First-principles data

Task: estimate the DFT-PBEsol result for the step along [011] on the Al-ended (100) surface of NiAl (space group Pm-3m) (unreconstructed, one layer high, from the vicinal (6 -1 1) surface with terraces 12.2 Å wide, third lowest-energy edge termination in PBEsol at midway chemical potentials, whose least coordinated atom is Al with 4 neighbours, with 1 more Al atom per period than the crystal and its terraces would have, for the Al atom with 4 neighbours within 2.98 Å).
Answer: z − z_bulk (z along the outward normal of the vicinal surface) -0.22 Å and mean bond-length relaxation (d − d_bulk)/d_bulk -3.7 %

Task: estimate the PBEsol ΔSCF on r2SCAN+rVV10 geometries result for a surface Ru atom (bonded to 9 Ru, and to O and C of the adsorbate; 1.2 Å below the adsorbate-free surface's top heavy atom; one of 2 alike) beside intact adsorbed RuCpEt(CO)2 on Ru(0001) slab with an ordered (2×2) overlayer of O adatoms in threefold hcp positions (¼ monolayer) (0.99 nm⁻² coverage) (remark: its lab check passed, but had no case like this; at best metastable, as a reacted form is lower).
Answer: BE(Ru 3d5/2) relative to the Fermi edge with single-line experimental calibration 279.82 eV and Ru 3d5/2 relative binding energy (substrate line set to zero) -0.17 eV

Task: estimate the r2SCAN+rVV10 result for the ligand transfer F* + NbCl5 → Cl* + NbFCl4, which hands Cl to a top Si atom (originally bonded to 3 O and 1 F) on α-cristobalite SiO2(101) with an F coverage of 4.9 nm⁻² (lateral cell area of 1.63 nm²).
Answer: Cl-Si separation at the saddle point (bond formed in the reaction) 2.43 Å, Nb-F separation at the saddle point (bond formed in the reaction) 2.18 Å, Nb-Cl separation at the saddle point (bond broken in the reaction) 2.51 Å, F-Si separation at the saddle point (bond broken in the reaction) 1.74 Å and minimum possible magnitude of the TS imaginary frequency 56 cm-1

Task: estimate the HSE06-D3(BJ)//r2SCAN+rVV10 result for the reaction Ge2H6(g) → Ge2H5* + H* (dissociative adsorption) at neighbouring atoms of two dimers in one row (bare Si and bare Si) on clean Si(001)-(2×1) (2.36 nm² slab cell) (remark: r2SCAN+rVV10 missed its lab check on barriers).
Answer: activation barrier from the adsorbed state 0.29 eV, ΔETS with reactants at infinite separation as reference -0.63 eV, reverse barrier 1.91 eV and maximum uphill energy along the reaction pathway, from any state to any later one 0.29 eV

Q: What does r2SCAN+rVV10 give for a free-standing (010) film of 6 cation layers cut from polar orthorhombic (Pca21) ZrO2 (polar axis c, with 4 H2O taken up on each face per 27 Å² cell) (remark: not checked against measurements; some molecules are loosely bound and turn easily; sensitive to the arrangement of H)?
A: The mean Bader charge of H2O bound to no cations (at the face with the higher vacuum level) is 0.00 e.

Task: estimate the DFT (LDA) result for wurtzite Al0.67Sc0.33N co-doped with Zn (2.08% of cation sites) and Si (2.08% of cation sites) (zero stress, one Al30Sc16SiZnN48 special quasirandom structure (SQS)) (remark: not checked against measurements).
Answer: a 3.242 Å and c-axis length 4.929 Å

Q: What does ωB97M-V/SMD//B3LYP-D4 with no outer waters and a literature proton hydration energy give for the aqueous half-reaction [WO(OH)3(H2O)2] + e⁻ ⇌ [W(OH)5(H2O)]⁻ (remark: this method missed its lab check; the method's mean absolute error on like measurements is 0.49 V)?
A: The E° vs SHE is -1.32 V.

Task: estimate the DFT (r2SCAN) result for an O atom (bonded to 3 In; 3.71 Å from the defect) at an O vacancy (charge 0; the missing O was bonded to 1 In, 1 Ga and 1 Zn; nearest metals Ga at 1.6 Å, Zn at 1.7 Å, In at 2.3 Å, In at 3.0 Å and Zn at 3.1 Å) in amorphous multicomponent oxide with In, Ga and Zn cations in a mole ratio of 4:2:3 (remark: not checked against measurements; a learned potential made the glass; with the core hole its sign may differ).
Answer: O 1s binding energy shift in the initial-state approximation, relative to the O mean in the pristine film -0.42 eV and initial-state chemical shift of the O 1s XPS binding energy from the same atom's defect-free value 0.06 eV

Task: estimate the LAK on r2SCAN geometries result for an O atom (bonded to 2 In, 1 Ga and 1 Zn; 3.64 Å from the defect) at an O vacancy holding two H (charge +2; as one H on metal and a hydroxyl; the missing O was bonded to 1 In, 1 Ga and 1 Zn; nearest metals In at 2.0 Å, Ga at 2.0 Å, Zn at 2.5 Å, Zn at 2.9 Å and Ga at 2.9 Å) in melt-quenched amorphous InGaZnO4 (quench rate 3 K/ps) (remark: such values missed their lab check; a learned potential made the glass; the sign means little, as η is near 1).
Answer: ¹⁷O quadrupole coupling C_Q (eQV_zz/h) -2.02 MHz

Task: estimate the rev-vdW-DF2 result for AlH2(dmap) adsorbed on Al-terminated θ-CuAl2(001) (dmap: 1-dimethylamino-2-propoxide) (remark: this method missed its lab check on binding energies).
Answer: harmonic free energy of adsorption at 10 Pa and 200 °C -0.77 eV, harmonic free energy of adsorption at 10 Pa and 300 °C -0.47 eV and harmonic free energy of adsorption at 10 Pa and 400 °C -0.17 eV

Task: estimate the ωB97M-V//ωB97X-D3(BJ) result for the gas-phase dissociative electron attachment e⁻ + SnCl2Br → SnCl2 + Br⁻ (remark: not checked against measurements).
Answer: thermodynamic threshold energy at 0 K -1.96 eV

Q: What does PBEsol ΔSCF on r2SCAN geometries give for Sn_Hf-N_O in monoclinic hafnium(IV) oxide (charge -1, on the O site with 4 Hf at 2.14 to 2.25 Å, atom: Sn with 6 O at 2.05 to 2.54 Å and 1 N at 2.06 Å, part of the defect) (remark: such values missed their lab check, which had only other elements)?
A: The Sn 3d core-level shift with respect to Sn_Hf in the 0 charge state is -0.57 eV.